DFT results

## wurtzite AlN in P63mc, O on N's site next to Sc on Al's site, charge -1, atom: O with 3 Al at 1.77 to 1.95 Å and 1 Sc at 2.08 Å, part of the defect
HSE06 ΔSCF on r2SCAN geometries results
remark: such values missed their lab check
O 1s binding energy minus that of oxygen substituting for nitrogen in charge state +1: -3.00 eV

## (100) silicon substrate, originally bare with buckled dimers in a p(2×2) pattern, that has taken up 16.9 × 10¹⁴ F atoms cm⁻², recoil ejection of F from the surface, outermost F coordinated to 1 Si of the surface, one run after a 4.419 eV kick straight out along the normal, lateral cell area 1.18 nm², 0 K
r2SCAN molecular dynamics results
remark: may be off, as the trajectory didn't conserve energy well
net potential-energy increase ΔE_p after 241.64 fs: 3.55 eV
net potential-energy increase ΔE_p after 287.51 fs: 4.05 eV

## SnF₄ bulk in I4/mmm, etch reaction SnF4(s) + 4 Htfac(g) → Sn(tfac)4(g) + 4 HF(g) (tfac = trifluoroacetylacetonate)
rev-vdW-DF2//r2SCAN+rVV10 results
remark: only r2SCAN+rVV10 has a lab check's verdict
energy of the overall reaction per atom removed: 1.71 eV

## clean MgO(100), ordered monolayer of the sulfonic acid C10H5F17O3S (R-SO3H → RSO3* + H*, R = 1H,1H,2H,2H-perfluorodecyl, H* on a surface anion)
r2SCAN+rVV10 on rev-vdW-DF2 geometries results
remark: this kind of calculation missed its lab check
surface density that minimises the energy per adsorbed molecule (2.84, 3.25 and 3.79 compared): 3.79 molecules/nm²